Computed values

## Mg2CdY3Cu3 (Amm2)
r2SCAN meta-GGA results
average nearest-neighbor distance around Cd (CN = 12): 3.088 Å